DFT results

According to HSE06+D3, N$_{3}$Cl (Cmc2$_{1}$) (at 8 gigapascals) has an a-axis length of 5.101 Å, a lattice parameter b of 11.01 Å, a cell length c of 3.675 Å, a crystal density of 2.494 g/cm^3, a mean nearest-neighbour distance of 1.298 Å and a d$_{min}$(Cl–first shell) of 1.707 Å. According to r2SCAN, LaRh2Zn3 (P6/mmm) has an a-axis length of 5.437 Å, a cell length c of 4.095 Å, a crystal density of 8.567 g/cm^3, a mean nearest-neighbour distance of 2.673 Å and an avg. distance from Zn to its 8 NNs of 2.649 Å.